{"compound": "low-density a-InGaZnO4 (ρ = 5.53 g/cm³)", "system": "O atom (bonded to 2 In, 1 Ga and 1 Zn at 1.89 to 2.26 Å), melt-quench model no. 7, without defects", "method": "HSE06 on r2SCAN geometries", "remark": "such values missed their lab check; a learned potential made the glass", "quadrupole coupling C_Q of ¹⁷O [MHz]": -2.25}